Calculations on TiMoSi in P-62m with r2SCAN meta-GGA yield a density of 6.345 g/cm³, a mean distance to the nearest neighbour of 2.556 Å, a lattice constant a of 6.900 Å, a lattice constant c of 3.273 Å and a mean distance from the Mo site to its 12 nearest neighbours of 2.810 Å.

Calculations on MgPb2SSe2 in Cmc2_1 with r2SCAN meta-GGA yield a density of 6.276 g/cm³, a mean distance to the nearest neighbour of 2.627 Å, a lattice constant a of 17.23 Å, a lattice constant b of 6.224 Å, a lattice constant c of 6.205 Å and a mean distance from the Pb site to its 4 nearest neighbours of 2.987 Å.

Calculations on Cu3In in Pm-3m with r2SCAN meta-GGA yield a density of 9.168 g/cm³, a mean distance to the nearest neighbour of 2.694 Å, a lattice constant a of 3.810 Å and a mean distance from the In site to its 12 nearest neighbours of 2.694 Å.

With r2SCAN meta-GGA, we obtain for LiIn2BiS2 in I-4m2 a density of 5.182 g/cm³, a mean distance to the nearest neighbour of 2.556 Å, a lattice constant a of 4.369 Å, a lattice constant c of 17.11 Å and a mean distance from the Bi site to its 4 nearest neighbours of 2.841 Å.